First-principles data

| Formula | Symmetry | Theory | Result |
|---|---|---|---|
| SrIrF6 | C2/m | DFT-r2SCAN | electron mass (at 16° from [101]) 15 m_e; electron mass (along b) 18 m_e |
| TbMgInCl$_6$ | #163 | r2SCAN+rVV10 | electron mass (in the ab plane) 2.4 m_e; electron mass (along c) 2.4 m_e |